GGA-PBEsol gives Cd5 Fe1 Y1 (space group No. 123) (lattice parameters set to YFeIn5 values) a D(E) averaged from about 0.4 eV below to about 0.4 eV above EF of 0.901 states/eV per atom, a Hill-averaged shear modulus GH of 23.47 GPa, an aggregate Young's modulus Y (VRH) of 62.47 GPa, a maximum atom-resolved spin moment of 2.557 μ_B, a Poisson's ratio νH in the Hill approximation of 0.331 and a polycrystalline P-wave velocity of 3.478 km/s.
optPBE-vdW gives Pd8Ni3Pt (space group P1) a D(E) averaged from about 0.4 eV below to about 0.4 eV above EF of 1.605 states/eV per atom, a degree of spin polarisation around EF of -40.54 % and a maximum atom-resolved spin moment of 0.882 μ_B.
r²SCAN predicts that Hg3 Mn4 S3 Te4 (space group No. 160) has a D(E) averaged from about 0.4 eV below to about 0.4 eV above EF of 0.063 states/eV per atom, a degree of spin polarisation around EF of 16.92 % and a maximum atom-resolved spin moment of 4.525 μ_B.
r²SCAN gives Co1 Fe1 Mn1 Pt1 (space group No. 44) a D(E) averaged from about 0.4 eV below to about 0.4 eV above EF of 0.890 states/eV per atom and a maximum atom-resolved spin moment of 3.431 μ_B.
GGA-PBEsol gives Ba2AgIn2O6 (space group C2/m) a D(E) averaged from about 0.4 eV below to about 0.4 eV above EF of 0.213 states/eV per atom.
GGA-PBEsol gives Ba1 Ga2 Ge1 Zn1 (space group No. 22) (F222 configuration) a D(E) averaged from about 0.4 eV below to about 0.4 eV above EF of 0.317 states/eV per atom and a relative energy E_rel (reference: I-4m2 ordering) of -7.366 meV per atom.
optB86b-vdW gives chromium nitride (space group No. 139) ((110)-plane biaxial strain: +2%) a D(E) averaged from about 0.4 eV below to about 0.4 eV above EF of 0.756 states/eV per atom and a maximum atom-resolved spin moment of 2.398 μ_B. In experiments on unstrained CrN (phase not stated), the ordered moment is 2.36 μB (for Cr, 4.2 K, low-temperature distorted phase, neutron diffraction).
rVV10 predicts that C16H8Br8GaS4Se8 (space group C2/c) (-0.5% uniaxial strain along [001]) has a D(E) averaged from about 0.4 eV below to about 0.4 eV above EF of 0.073 states/eV per atom.
GGA-PBEsol predicts that Ru2Co11NiZn2 (space group I4/mmm) (+1% biaxial strain in the (001) plane) has a D(E) averaged from about 0.4 eV below to about 0.4 eV above EF of 1.560 states/eV per atom, a degree of spin polarisation around EF of -26.59 %, a maximum atom-resolved spin moment of 1.518 μ_B, an E(ε) − E(0) of 1.719 meV per atom and an average in-plane stress (tensile positive) of 2.466 GPa.
r²SCAN predicts that Al2 Ba2 O9 Sn1 Sr1 (space group No. 164) ((0001)-plane biaxial strain: +0.75%) has a D(E) averaged from about 0.4 eV below to about 0.4 eV above EF of 0.698 states/eV per atom, an E(ε) − E(0) of 1.166 meV per atom and an average in-plane stress (tensile positive) of 2.319 GPa.
GAM predicts that MnIr4Ge6 (space group I-42m) (on the lattice of MnCo4Ge6) has a D(E) averaged from about 0.4 eV below to about 0.4 eV above EF of 0.203 states/eV per atom, a degree of spin polarisation around EF of -26.72 % and a maximum atom-resolved spin moment of 4.166 μ_B.
r2SCAN+SOC predicts that Ge1 Si1 Y1 (space group No. 187) (P-6m2 site ordering, fraction of unlike pairs = 100%) has a D(E) averaged from about 0.4 eV below to about 0.4 eV above EF of 0.509 states/eV per atom and a relative energy E_rel (reference: P6/mmm ordering) of 6.427 meV per atom.
r²SCAN predicts that La2Ag2ZnCd (space group P-3m1) has a D(E) averaged from about 0.4 eV below to about 0.4 eV above EF of 0.714 states/eV per atom.
r²SCAN predicts that Nb1 Zn6 Zr1 (space group No. 38) has a D(E) averaged from about 0.4 eV below to about 0.4 eV above EF of 0.480 states/eV per atom.
GGA-PBEsol predicts that FePtCuNi2 (space group Cm) (R3m order with 20% unlike pairs) has a D(E) averaged from about 0.4 eV below to about 0.4 eV above EF of 1.167 states/eV per atom, a degree of spin polarisation around EF of -48.86 %, a maximum atom-resolved spin moment of 2.654 μ_B and a relative energy vs. the Pm ordering with 47% heteroatomic pairs of 18.35 meV per atom.
GGA-PBEsol predicts that Ag1 Bi2 Pd9 (space group No. 123) (under 2 GPa) has a D(E) averaged from about 0.4 eV below to about 0.4 eV above EF of 0.639 states/eV per atom.
TM predicts that ZrNi2SiGe (space group I4mm) has a D(E) averaged from about 0.4 eV below to about 0.4 eV above EF of 0.629 states/eV per atom.
HSE gives Ag1 Cu1 Sn1 Te3 (space group No. 11) (+1.6% uniaxial deformation along [100]) a D(E) averaged from about 0.4 eV below to about 0.4 eV above EF of 0.378 states/eV per atom.
r²SCAN predicts that Mo2 N4 Nb1 Ti1 (space group No. 164) (lattice parameters set to HfNbMo2N4 values) (remark: doubtful: the average over energy may be far from the value at the Fermi level itself, and can even change the other way) has a D(E) averaged from about 0.4 eV below to about 0.4 eV above EF of 0.557 states/eV per atom.
PBEsol+D3(BJ) predicts that Cd2 La1 Si2 Sr1 (space group No. 51) has a D(E) averaged from about 0.4 eV below to about 0.4 eV above EF of 0.530 states/eV per atom.
r2SCAN+rVV10 predicts that Pt1 Se8 Sn2 V1 (space group No. 156) has a D(E) averaged from about 0.4 eV below to about 0.4 eV above EF of 0.286 states/eV per atom, a degree of spin polarisation around EF of 68.18 % and a maximum atom-resolved spin moment of 1.693 μ_B.
r2SCAN-L predicts that Ge3Si2C (space group P3m1) (-1.5% uniaxial strain along [0001]) has a D(E) averaged from about 0.4 eV below to about 0.4 eV above EF of 0.105 states/eV per atom.
GGA-PBEsol gives Sc7BiO4S8 (space group I4mm) (remark: doubtful: the average over energy may be far from the value at the Fermi level itself, and can even change the other way) a D(E) averaged from about 0.4 eV below to about 0.4 eV above EF of 0.159 states/eV per atom.
HSE06+D3(BJ) predicts that Mo2 Se8 Ti1 W1 (space group No. 156) (+2.4% uniaxial deformation along [11-20]) has a D(E) averaged from about 0.4 eV below to about 0.4 eV above EF of 0.084 states/eV per atom, an E(ε) − E(0) of 5.986 meV per atom and a longitudinal stress in uniaxial tension (+) or compression (−) of 4.068 GPa.
HSEsol gives Mo1 Nb1 Se1 Te3 (space group No. 187) (-2.25% uniaxial deformation along [1-100]) a D(E) averaged from about 0.4 eV below to about 0.4 eV above EF of 0.443 states/eV per atom.
mBEEF predicts that Co10 Mn8 Ni1 Pd1 (space group No. 139) has a D(E) averaged from about 0.4 eV below to about 0.4 eV above EF of 0.796 states/eV per atom, a degree of spin polarisation around EF of 34.30 % and a maximum atom-resolved spin moment of 3.055 μ_B.
r²SCAN gives C1 N1 Nb1 W1 (space group No. 123) (lattice parameters set to CrNbCN values) a D(E) averaged from about 0.4 eV below to about 0.4 eV above EF of 0.458 states/eV per atom.
rev-vdW-DF2 gives Hf2Ta2S5Se3 (space group P3m1) (at 6 GPa) a D(E) averaged from about 0.4 eV below to about 0.4 eV above EF of 0.348 states/eV per atom.
HSE gives Al6 Co1 Cu3 Ni2 (space group No. 6) ((001)-plane biaxial strain: +3%) a D(E) averaged from about 0.4 eV below to about 0.4 eV above EF of 0.198 states/eV per atom, a degree of spin polarisation around EF of -7.26 % and a maximum atom-resolved spin moment of 1.369 μ_B.
r2SCAN+rVV10 gives CuCd2Sn3O6 (space group P4mm) a D(E) averaged from about 0.4 eV below to about 0.4 eV above EF of 0.149 states/eV per atom.
GGA-PBEsol gives HgSnAs2 (space group Cm) (remark: doubtful) a D(E) averaged from about 0.4 eV below to about 0.4 eV above EF of 0.215 states/eV per atom.
HSEsol gives IrCoCu2Al6 (space group P3m1) a D(E) averaged from about 0.4 eV below to about 0.4 eV above EF of 0.205 states/eV per atom.